Calculated properties

## FeCuSb₂Te₂ [#26]
LDA (VWN) results
remark: not the ground state
magnetization M: 0.4 μ_B/atom

## NbW2Mo [Fm-3m], (110) surface, 4.5 Å film
SOGGA results
mean density of states in a window of roughly ±0.2 eV centred on E_F: 1.027 states/eV per atom